Simulation summary

Cd4Zn2S5Se (P3m1), Sb substituting for Cd (site 1 of 4), 1 in 12 / HSE06 hybrid DFT (remark: doubtful) / total spin magnetic moment of the cell 1 μB